Within r2SCAN+rVV10 shifted to the HSE06 gap, Na2Mg(SO3)2·2H2O (P-1) is found to have a n (λ = 589 nm, E at 38° to b) of 1.54, a refractive index for 589 nm light polarised at an angle of 12° to the a-axis of 1.61 and a n (λ = 589 nm, E at 21° to c) of 1.64.

CuTaS3 (Pnma) was studied in DFT-r2SCAN, where its hole effective mass along [100] equals 0.84 mₑ, its m_h* along b equals 1.7 mₑ and its effective mass of holes in the c direction equals 7.8 mₑ.

BaCaMnSe₃ (Cmcm) was studied in r2SCAN+rVV10, where its formation energy equals -1.88 eV per atom.

Zr₂Ni₂InSb (Pm) was studied in DFT-r2SCAN, where its mean Zr Bader volume equals 15.2 Å³, its mean Ni Bader volume equals 17.2 Å³, its mean In Bader volume equals 23.1 Å³ and its mean Sb Bader volume equals 26.3 Å³.

Within r2SCAN+U shifted to the HSE06 gap, Na₃GaCr₂O₆ (C2/m) is found to have a RI (λ = 589 nm, ⊥ ab plane) of 1.82, a n_a(589 nm) of 1.96 and a refractive index at 589 nm for light polarized along b of 1.96.

Within DFT-r2SCAN, LuZn₃ (Pnma) is found to have an absorption cross section per particle volume (C_abs/V) for a small sphere immersed in water, 400 to 700 nm of 14 μm²/μm³ and an absorption cross section per particle volume (C_abs/V) for a small sphere immersed in water, 700 to 1350 nm of 4.4 μm²/μm³.

K₂CdHBr₅ (Cmc2₁) was studied in r2SCAN+rVV10 shifted to the HSE06 gap, where its threshold energy for direct absorption of 1 per micrometer equals 4.28 eV, its computed offset of the absorption onset above the band gap equals 0.32 eV, its threshold energy for direct absorption of 10 per micrometer equals 4.99 eV, its coefficient of direct absorption for 589 nm light equals 0.00 per μm and its ideal solar conversion efficiency of a 0.5 micron thick PV cell without phonon-assisted absorption equals 0.0 %.

CsAg₂Br₃ (Cmcm) was studied in r2SCAN+rVV10 shifted to the HSE06 gap, where its n_a(589 nm) equals 1.94, its refractive index at 589 nm for light polarized along b equals 1.96 and its refractive index n_c at 589 nm equals 1.93.